Calculated properties

According to CCSD(T)//PBE0-D3(BJ), the gas-phase reaction CuCl(C2H4) → CuCl + C2H4 has a BDE at 298 K of 177.5 kJ/mol.
At the HSE06-D3(BJ)//r2SCAN+rVV10 level, the reaction Ge-H* + SiH2Cl2 → Ge-SiH2Cl* + HCl on (2×1)-reconstructed Si0.5Ge0.5(100) with each dimer atom capped by one H (1.22 nm² supercell) (remark: not checked against measurements; one random arrangement of the alloy) shows a ΔE, separated reactants → adsorbed products of 0.10 eV, an overall reaction energy, separated reactants to separated products of 0.32 eV and a reaction energy for desorption of the gaseous product of 0.22 eV.
At the BEEF-vdW on rev-vdW-DF2 geometries level, an ordered monolayer of the thiol C11H24OS (R-SH → RS* + H*, R = 11-hydroxyundecyl, H* on a surface anion) on bare (-111)-oriented monoclinic HfO2 surface (remark: this kind of calculation missed its lab check; at one density or more, protons moved, so the layer isn't quite the equation's product) shows a surface coverage giving the lowest energy per molecule, out of 2.29 and 4.58 of 2.29 molecules/nm².
According to DFT (r2SCAN), tetragonal P42/nmc Hf0.5Zr0.5O2 with La and Ta substituting 6.25% and 6.25% of the cations, respectively (polar-phase (001) in-plane lattice, ε∥ = -2%, this phase in its lowest-energy epitaxial orientation, single quasirandom Hf14Zr14La2Ta2O64 supercell) (remark: not checked against measurements; the tetragonal cell is distorted, and is tetragonal only on average) has a short lattice constant of the pseudocubic cell of 4.987 Å, an intermediate pseudocubic lattice constant of 5.185 Å and a pseudocubic long-axis length of 5.359 Å.
At the r2SCAN with HSE06 band edges level, a C_i center in cubic boron monophosphide (each chemical potential set to the energy per atom of the pure element) (remark: a lower state may be missing; not checked against measurements) shows a formation energy (EF = Eg/2) of 5.65 eV and a stable charge state q at midgap EF of 1 e.
At the RPBE//r2SCAN+rVV10 level, the reaction O-H* + SiCl4 → O-SiCl3* + HCl (first ligand exchange) on Si(100)-(2×1), with one OH and one H on each dimer, and every OH on the same side of the row (1.18 nm² cell) (remark: r2SCAN+rVV10 missed its lab check on barriers) shows a transition-state energy above the adsorbed reactants of 1.08 eV, a transition-state energy relative to the separated reactants of 1.32 eV, a reverse activation energy relative to the adsorbed products of 0.89 eV and an overall ΔE‡ including the desorption step (greatest rise from any state to any that follows it) of 1.32 eV.
At the HSE06 (relaxed in HSE06) level, one N atom replacing one O atom in amorphous In-Ga-Zn oxide (In:Ga:Zn atomic ratio 3:1:2) (site: O, original coordination: 3 In (2.03, 2.05, 2.08 Å), Fermi level: CBM, reference states: ½N2 and ½O2) (remark: a learned potential made the glass; not checked against measurements, and a related check on crystals missed; one site in one model) shows an E_form, charge state +1 of 6.35 eV, an E_form, charge state 0 of 4.68 eV and an E_form, charge state -1 of 4.48 eV.
According to DFT (r2SCAN), selenium-doped GaAs (F-43m) with a dopant concentration of 3.4×10²⁰ atoms/cm³ (1.56% of the arsenic replaced) (non-SOC calculation, ordered array of neutral impurities, host at its undoped r2SCAN lattice constants) (remark: not checked against measurements; the sampled k-points may miss some valleys) has an electron Fermi energy referenced to the conduction band edge of 0.648 eV.